Within DD-PBE0, a self-trapped hole center in the peroxide configuration (q = +2) in amorphous In-Ga-Zn oxide (1:3:6 cation ratio) (location: within a few Å of O (VBM site), original bonds: Ga 1.87 Å, Zn 1.94 Å, Zn 1.95 Å, Zn 2.24 Å) (remark: a learned potential made the glass; not checked against measurements, and a related check on crystals missed; one site in one model) is found to have a (2+/0) defect level below the bottom of the conduction band of 2.35 eV and a (2+/0) defect level above the top of the valence band of 1.60 eV.
F on O's site in amorphous In-Ga-Zn oxide (In:Ga:Zn = 3:1:2) (at an O site originally bonded to Zn at 1.93 Å, Zn at 1.94 Å, In at 2.05 Å) was studied in DFT-HSE06 (remark: a learned potential made the glass; not checked against measurements; one site in one model; in a larger cell the conduction band may take its electrons), where its (+/-) defect level below the bottom of the conduction band equals -0.93 eV.
N_O in amorphous In-Ga oxide (In:Ga = 1:2) (at an O site originally bonded to Ga at 1.79 Å, Ga at 1.83 Å) was studied in DFT-r2SCAN (remark: a learned potential made the glass; not checked against measurements, and a related check on crystals missed; the RPA puts such levels lower in energy; one site in one model), where its (+/-) defect level below the bottom of the conduction band equals 0.78 eV.
Within HSE06 (relaxed in HSE06), O vacancy in amorphous In–Zn–O with a cation ratio In:Zn of 5:1 (site average) (remark: a learned potential made the glass; not checked against measurements; the RPA puts such levels lower in energy; leaves out sites that trap nothing, so probably too deep for the whole film; some of its traps are shallow in r2SCAN, and may ionise in a larger cell) is found to have a (2+/0) defect level below the bottom of the conduction band of -0.51 eV, an energy of the conduction band minimum relative to the (+2/0) transition level, after any downhill hop at each charge of -0.79 eV and an Ec − Et(+2/0), both charges kept at one site of -0.30 eV.